First-principles data

At the diffusion Monte Carlo on cohesion (with LDA's fixed nodes) level, Ba2Sc2O5 in No. 55 shows an E_coh (DMC) of 6.25 eV atom⁻¹.
At the diffusion Monte Carlo on cohesion (with LDA's fixed nodes) level, Ca4ZrN4 in No. 2 shows an E_coh (DMC) of 4.98 eV atom⁻¹.
According to diffusion Monte Carlo on cohesion (with LDA's fixed nodes), B1 NaCl has an E_coh (DMC) of 3.34 eV atom⁻¹. In the lab, NaCl (Fm-3m) shows a cohesive energy of 640 kJ/mol, or 3.32 eV per atom (enthalpy of atomization).
At the diffusion Monte Carlo on cohesion (with LDA's fixed nodes) level, antifluorite Be2C shows an E_coh (DMC) of 5.06 eV atom⁻¹. In the lab, it shows a cohesive energy of 5.12 eV per atom (cubic, atomization energy from thermochemical data at 298 K).
According to diffusion Monte Carlo on cohesion (with LDA's fixed nodes), B18H16S2 in No. 14 has an E_coh (DMC) of 4.31 eV atom⁻¹.
At the diffusion Monte Carlo on cohesion (with LDA's fixed nodes) level, ordered MgTe0.25Se0.75 in No. 121 shows an E_coh (DMC) of 3.45 eV atom⁻¹.
At the diffusion Monte Carlo on cohesion (with LDA's fixed nodes) level, TeCl in No. 12 shows an E_coh (DMC) of 2.20 eV atom⁻¹.
At the diffusion Monte Carlo on cohesion (with LDA's fixed nodes) level, Sr2NI in R-3m shows an E_coh (DMC) of 3.73 eV atom⁻¹.
At the diffusion Monte Carlo on cohesion (with LDA's fixed nodes) level, Ga2SbP in I-42d shows an E_coh (DMC) of 3.29 eV atom⁻¹.
At the diffusion Monte Carlo on cohesion (with LDA's fixed nodes) level, BeAl2SiN4 in No. 7 shows an E_coh (DMC) of 5.84 eV atom⁻¹.
At the diffusion Monte Carlo on cohesion (with LDA's fixed nodes) level, CaMgS2 in No. 166 shows an E_coh (DMC) of 4.36 eV atom⁻¹.
According to diffusion Monte Carlo on cohesion (with LDA's fixed nodes), chalcopyrite CdSnP2 in I-42d has an E_coh (DMC) of 2.99 eV atom⁻¹.